Calculated properties

1. Al2GeO5(001) [Cmcm, orthorhombic], 4.7 Å thick layer: GGA-PBEsol specific surface energy 1.85 J m⁻²
2. FeCr2Se4 [C2/m], (110) surface, 13.6 Å film: LDA (remark: doubtful: it includes the strain energy of another functional's geometry) specific surface energy 1.00 J m⁻²
3. Cd2Zn2S3Te [R3m], (11-20) surface, 8.1 Å film: r²SCAN specific surface energy 0.21 J m⁻²
4. Co2P2O7 [P21/c], (010) surface, 9.7 Å film: MACE-MPA-0 (machine-learned potential) (remark: not the ground state) specific surface energy 0.41 J m⁻²
5. Heusler YAu2In(110) [Fm-3m, cubic], 7.3 Å thick layer: SevenNet-l3i5 (machine-learned potential) specific surface energy 0.65 J m⁻²
6. TaPd3(100) [Pmmn, orthorhombic], 9.1 Å thick layer: r²SCAN specific surface energy 1.94 J m⁻²
7. Mg5Sc3 [I4/mmm], (100) surface, 10.0 Å film: MACE-MPA-0 (machine-learned potential) specific surface energy 0.92 J m⁻²
8. Li8Pb3(110) [C2/m, monoclinic], 12.1 Å thick layer: GGA-PBEsol specific surface energy 0.77 J m⁻²